{"formula": "reduced-density amorphous InGaZnO₄ (ρ = 5.24 g cm⁻³)", "case": "In atom (bonded to 5 O; 3.73 Å from the defect) at an O vacancy (charge 0; the missing O was bonded to 2 In and 1 Ga; nearest metals In at 1.7 Å, In at 1.8 Å, Ga at 2.2 Å, Ga at 2.9 Å and In at 3.4 Å)", "xc": "HSE06 on r²SCAN geometries", "remark": "such values missed their lab check, which had only other elements; a learned potential made the glass", "¹¹⁵In quadrupole coupling C_Q (eQV_zz/h) [MHz]": -236}
{"formula": "amorphous SiO₂ bearing 4.1 silicon-bound CH₃ groups per square nanometer", "case": "F atom (in F2N; bonded to N; one of 2 alike) of reacted NF3 (split into CH3F2N (with CH3 from the slab, with no bond to the surface) and F (on Si)), adsorbate coverage of 0.69 per nm²", "xc": "HSE06 ΔSCF on r²SCAN+rVV10 geometries", "remark": "not checked against measurements; one small patch, and a learned potential made the glass; other products may be lower", "F 1s core-level shift with respect to N-bound F in gaseous NF₃ [eV]": -2.36}
{"formula": "monoclinic hafnium oxide", "sg": "No. 14", "case": "O-site C neighboring an O vacancy defect, charge -2, on the O site with 4 Hf at 2.14 to 2.25 Å, atom: C with 4 Hf at 2.08 to 2.15 Å and 1 O at 2.63 Å, part of the defect", "xc": "r2SCAN", "QTAIM atomic charge of C in the ground state [e]": -1.88}
{"formula": "the reaction cyclo[CH2CH2CH2CH2CH2CH2CH2CH2]* → cyclo[CH2CH2CH2CH2CH2CH2CH2CH]* + H* on Rh(211)", "xc": "rev-vdW-DF2", "remark": "not checked against measurements", "surface reaction energy ΔE, each adsorbate in its own cell [eV]": -0.19}
{"formula": "W(110) with adsorbed NH₂ and no other surface species or termination layer", "case": "coverage 0.88 per nm², reacted: split into NH (on W) and H (on W), 1 N-H bond opened", "xc": "RPBE", "remark": "the same calculation in r2SCAN+rVV10 missed its lab check; other products may be lower", "reaction energy for chemisorption from the gas, with reaction at the surface (negative = exothermic) [eV]": -4.20}
{"formula": "zinc telluride", "sg": "No. 216", "case": "In on Zn's site at the coherent twin boundary on (111), ortho-twin, in the +1 charge state", "xc": "PBEsol on r²SCAN geometries", "remark": "not checked against measurements", "dopant segregation energy at the site closest to the fault plane, taken from the side of the polar fault with the lower dopant energy, negative values meaning segregation is favored [eV]": -0.015}
{"formula": "reaction MoO2Br2(g) + 5 SiH2I2(g) → MoSi2(s) + SiBr2(g) + 2 SiO(g) + 5 H2(g) + 10 I(g)", "xc": "ωB97M-V with measured sublimation enthalpies and rev-vdW-DF2's formation energy of the solid", "remark": "this method missed its lab check", "ΔH_rxn(298 K) [eV]": 16.42}
{"formula": "CH₂C(CH₂)N* → CH₂CN* + CH₂* over Ni-terminated δ-Ni₂Si (100) (b < a < c)", "xc": "optB88-vdW//rev-vdW-DF2", "remark": "the same calculation in rev-vdW-DF2 missed its lab check", "activation barrier relative to the adsorbed reactant [eV]": 1.42}
{"formula": "ligand-exchange equilibrium [SbF₂(OH)₂]⁻ + HF ⇌ [SbF₃(OH)]⁻ + H₂O in water", "xc": "ωB97M-V/SMD//B3LYP-D4 with 12 explicit outer waters plus a DLPNO-CCSD(T) correction found without them", "remark": "not checked against measurements, and ωB97M-V/SMD's mean absolute error on binding constants is 1.8 log units", "decadic logarithm of Keq at 25 °C": 1.9}
{"formula": "gas-phase reaction SiMe3(hfac) → SiMe3 + hfac", "case": "hfac: hexafluoroacetylacetonato", "xc": "ωB97M(2)//PBE0-D3(BJ)", "remark": "not checked against measurements", "bond dissociation enthalpy (BDE) at 298 K [kJ/mol]": 452.2}
{"formula": "aqueous cleavage of the Al-O bond of [Al(OH)3-OSi(OH)3]⁻ (a cluster model of a silicate of Al) by H2O2 (keeping its O-O bond)", "case": "3 extra explicit H2O, [etchant] = 1 M, incoming ligand coordinates to the metal first", "xc": "ωB97M-V/C-PCM//B3LYP-D4", "remark": "this method missed its lab check; in ωB97M-V/SMD it lies below a neighboring minimum, so is no barrier from that side; includes the metal's uptake of water; the metal may hold too few waters; forms with a further bridge, which can be much lower, were left out", "G_rel of the 3rd TS (Al-O bond-breaking step, T = 25 °C, zero at isolated reactants) [kJ/mol]": 43.2}
{"formula": "amorphous Al₂O₃/bixbyite In₂O₃(001) interface with one nearby In atom replaced by Ga", "case": "3.7 Å away from interface 1, within the bixbyite In₂O₃", "xc": "TASK", "remark": "one site in one model; shallow levels aren't counted", "charge state stable throughout the bixbyite In₂O₃ bandgap [e]": 0.00}